## PbCaSr$_{2}$Se$_{4}$ [P2/m, #10], neutral Ca-on-Pb antisite defect ($\mathrm{Ca_{Pb}}$), simulation box of 32 atoms
DFT-HSE06 results
computed largest gap near E$_{F}$: 3.108 eV
computed HOMO-LUMO gap: 3.108 eV